{"compound": "first transition state in the aqueous cleavage of the Ge-O bond of Ge(GeH3)3-OGeH3 (a cluster model of germanium's native oxide) by H3PO4", "system": "3 further explicit waters, etchant at 1 mol/L, associative path; at this point: Ge-O forms", "method": "ωB97M-V/SMD//B3LYP-D4", "Ge-O Wiberg bond order (bond to the leaving group)": 0.54, "q_IAO(central Ge) [e]": 0.39, "IAO-derived partial atomic charge on the O being displaced [e]": -0.75}
{"compound": "the first transition state in the aqueous cleavage of the Ge-O bond of GeH(SiH3)2-OH (a cluster model of SiGe) by HCl", "system": "3 further explicit waters, etchant at 1 mol/L, its parts already together, associative path; at this point: Ge-Cl forms and 2 H transfers", "method": "ωB97M-V/SMD//B3LYP-D4", "Ge-O Wiberg bond order (bond to the leaving group)": 0.60, "q_IAO(central Ge) [e]": 0.43, "IAO-derived partial atomic charge on the O being displaced [e]": -0.85, "WBI of the forming Ge–Cl bond": 0.15}